Calculated properties

* YBiIn$_{2}$O$_{6}$ (P$\bar{3}$m1, #164), under biaxial strain of +4.5% in the (0001) plane: HSE06@PBE calculated smallest direct gap 3.788 eV
* phenacite-type Ge$_{3}$N$_{4}$, (0001) in-plane biaxial strain of +1.5%, no out-of-plane cell relaxation: HSE06@PBE calculated smallest direct gap 3.189 eV
* InSbTe$_{3}$, freestanding sheet: AM05 calculated smallest direct gap 1.060 eV
* perovskite NaZnF$_{3}$: HSE06@PBE calculated smallest direct gap 6.376 eV